DFT results

Task: estimate the LAK on r2SCAN geometries result for an O atom (bonded to 1 In and 2 Ga; 3.73 Å from the defect) at an O vacancy holding two H (charge 0; as two H on metals; the missing O was bonded to 2 In, 1 Ga and 1 Zn; nearest metals In at 2.0 Å, Ga at 2.3 Å, In at 2.5 Å, Zn at 2.5 Å and Zn at 3.4 Å) in amorphous InGaZnO4 of low density (4.75 g/cm³) (remark: such values missed their lab check; a learned potential made the glass).
Answer: quadrupole coupling C_Q of ¹⁷O 4.55 MHz

Q: What does r2SCAN meta-GGA give for an O atom (bonded to 2 In, 1 Ga and 1 Zn; 2.99 Å from the defect) at an O vacancy holding two H (charge +2; as one H on metal and a hydroxyl; the missing O was bonded to 2 In, 1 Ga and 1 Zn; nearest metals Zn at 2.0 Å, Ga at 2.1 Å, In at 2.5 Å, In at 2.9 Å and Ga at 3.2 Å) in amorphous In-Ga-Zn oxide (In:Ga:Zn = 1:2:1) (remark: such values missed their lab check; a learned potential made the glass)?
A: The quadrupole coupling C_Q of ¹⁷O is 2.15 MHz and the field-gradient asymmetry η is 0.47.

Q: What does LAK on r2SCAN geometries give for an O atom (bonded to 1 Ga and 1 Zn; to 1 Ga and 2 Zn without the defect; 3.37 Å from the defect) at an O vacancy (charge 0; the missing O was bonded to 2 In and 2 Zn; nearest metals In at 2.1 Å, Zn at 2.1 Å, Zn at 2.6 Å, In at 3.2 Å and In at 3.5 Å) in amorphous In-Ga-Zn-O (In:Ga:Zn = 4:2:3) (remark: such values missed their lab check; a learned potential made the glass; it may ionize in a larger cell; includes a lasting rearrangement of the glass)?
A: The quadrupole coupling C_Q of ¹⁷O is -3.95 MHz.

Task: estimate the HSE06 on r2SCAN geometries result for an O atom (bonded to 4 In at 2.14 to 2.24 Å) in am-In2O3 (defect-free, quenched sample 3) (remark: such values missed their lab check; a learned potential made the glass).
Answer: quadrupole coupling C_Q of ¹⁷O -1.74 MHz

Task: estimate the LAK on r2SCAN geometries result for an O atom (bonded to 1 In and 3 Zn at 1.95 to 2.21 Å) in amorphous indium-zinc oxide (1:3 In:Zn) (defect-free, quenched sample 2) (remark: such values missed their lab check; a learned potential made the glass).
Answer: quadrupole coupling C_Q of ¹⁷O -2.04 MHz

Q: What does LAK on r2SCAN geometries give for an O atom (of a hydroxyl; neighbours In at 2.07 Å (which has 6 O), In at 2.26 Å (6 O); H at 0.984 Å; 0.98 Å from the defect) at interstitial H (charge +1; as a hydroxyl; nearest metals Ga at 2.4 Å, In at 2.6 Å, In at 2.9 Å, In at 3.1 Å and In at 3.3 Å) in amorphous In-Ga-Zn oxide (In:Ga:Zn = 10:1:1) (remark: such values missed their lab check; a learned potential made the glass; includes a lasting rearrangement of the glass)?
A: The quadrupole coupling C_Q of ¹⁷O is -5.39 MHz and the field-gradient asymmetry η is 0.58.

Task: estimate the r2SCAN with semicore states result for an O atom (bonded to 1 In, 1 Ga and 2 Zn at 1.89 to 2.29 Å) in amorphous In-Ga-Zn-O (In:Ga:Zn = 1:1:2) (defect-free, quenched sample 1) (remark: such values missed their lab check; a learned potential made the glass).
Answer: quadrupole coupling C_Q of ¹⁷O 4.40 MHz

Task: estimate the LAK on r2SCAN geometries result for an O atom (bonded to 3 In; 3.98 Å from the defect) at an O vacancy (charge 0; the missing O was bonded to 3 In and 1 Ga; nearest metals Ga at 1.8 Å, In at 2.0 Å, In at 2.4 Å, In at 2.5 Å and Ga at 3.5 Å) in amorphous In-Ga-Zn oxide (In:Ga:Zn = 2:1:2) (remark: such values missed their lab check; a learned potential made the glass).
Answer: quadrupole coupling C_Q of ¹⁷O 5.75 MHz